Computed values

r²SCAN gives Li-doped ZnSe (F-43m, 3.4×10²⁰ cm⁻³, 1.56% of Zn sites substituted) (periodic array of neutral dopants, at the undoped r2SCAN lattice, no spin-orbit coupling) (remark: not checked against measurements) a calculated forbidden energy gap of the dopant-free host of 1.850 eV.